Simulation summary

crystal, symmetry, case, functional, remark, bulk modulus [GPa], experiment
MnFe3Co3Pt, P4mm, -, LDA, not the ground state; doubtful, 241, -
rhombohedral GeLu2Se, R-3m, on the lattice of Lu2SiSe, PET-OMat-S (machine-learned potential), -, 71, -
tetragonal hafnium tungsten nitride (HfWN), P4/nmm, -, HSE06, -, 289, -
Sc4TiAsTe2, P2/m, -, PBEsol, not the ground state, 63, -
orthorhombic intermetallic YNiMn, Pmma, -, PBEsol, -, 117, -
monoclinic CFe2Ge2YZr, Cm, -, PET-OMat-S (machine-learned potential), -, 135, -
Ca3SnSe4, P4/mmm, -, vdW-DF-cx, -, 52, -
Hf2Cu2SnSiAs2, P-4m2, -, PET-OMat-S (machine-learned potential), -, 117, -
tetragonal GeMn2Ru4Si, P4/mmm, -, r2SCAN, -, 248, -
tetragonal cadmium aluminate (CdAl2O4), P-42m, -, HSE06, -, 115, -
orthorhombic intermetallic MnFe5Pt6, Cmmm, -, PBEsol, not the ground state, 220, -
rhombohedral intermetallic AgIn2Bi, R3m, -, SevenNet-0 (machine-learned potential), -, 42, -
orthorhombic tantalum niobium oxide (TaNbO4), Pmn2_1, -, MACE-MPA-0 (machine-learned potential), -, 215, -
monoclinic intermetallic Au2AgCu2Sn2, C2/m, -, PET-OMAD-S (machine-learned potential), -, 101, -
hexagonal intermetallic EuMg5, P6/mmm, -, SevenNet-l3i5 (machine-learned potential), -, 31, -
monoclinic C7H5As, Pc, -, rVV10, -, 9, -
orthorhombic Al2Ga3P4Sb, Imm2, -, PBEsol, -, 77, -
orthorhombic magnesium zinc sulfide (MgZn5S6), C222, -, PET-MAD-S 1.6 (machine-learned potential), -, 72, -
trigonal Cd3Mg3S2Te4, P3m1, -, PBEsol, -, 43, -
BaLa2Cu, R-3m, -, PBEsol, -, 18, -
rhombohedral Mg5SSe5Zn, R3, -, PET-MAD-S 1.6 (machine-learned potential), -, 51, -
rhombohedral strontium platinum germanide (SrPtGe2), R-3m, -, MACE-MPA-0 (machine-learned potential), -, 68, -
TiPd4Ge3, I4/mmm, -, PBEsol, -, 154, -
SrNiPdSi, P-3m1, -, PET-OMat-S (machine-learned potential), -, 71, -
tetragonal intermetallic Mo4Ag, I4/m, -, PET-OMat-S (machine-learned potential), -, 200, -
tetragonal intermetallic Cr4Fe, I4/m, -, MEAM (force field), -, 190, -
rhombohedral O6Pb3Se, R-3, -, PBEsol, -, 91, -
cubic lead(II) oxide (PbO), Fm-3m, -, PET-OMAD-S (machine-learned potential), -, 85, "PbO (massicot, Pbcm): bulk modulus 22.7 GPa (single crystal, isothermal, single-crystal XRD compression)"
tetragonal molybdenum silicide (Mo3Si2), P4/mbm, -, HSE06, -, 254, -
monoclinic As3Mg3Pb2Sb3Sn, Cm, on the lattice of Cd3SnPb2As3Sb3, PET-MAD-S 1.6 (machine-learned potential), -, 35, -
rhombohedral AgF2H, R-3m, -, PBEsol, -, 46, -
triclinic C14H4I6N4, P-1, -, PET-MAD-S 1.6+D3(BJ) (machine-learned potential), -, 10, -